First-principles data

According to HISS, O interstitial near the amorphous SiO2/amorphous InGaZnO4 interface (1.2 Å into the amorphous InGaZnO4 from interface 1, bonded to 1 In + 1 O at charge +2, bonded to 2 Ga + 1 In at charge -2) (remark: one site in one model; shallow levels aren't counted; includes a wider rearrangement of the stack; the defect moves or rebonds away from this site) has a stable charge with the Fermi level at the VBM of amorphous InGaZnO4 of 2 e and a stable charge with the Fermi level at the CBM of amorphous InGaZnO4 of -2 e.

At the HISS level, N-decorated O vacancy near the interface of amorphous Al2O3 on amorphous InGaZnO4 (0.7 Å deep in a-InGaZnO4, measured from interface 2) (remark: one site in one model; shallow levels aren't counted; the passivant doesn't stay bonded at the defect; includes a wider rearrangement of the stack; a more oxidized form may be more stable; its depth differs with its charge) shows a stable charge with the Fermi level at the VBM of amorphous InGaZnO4 of 5 e.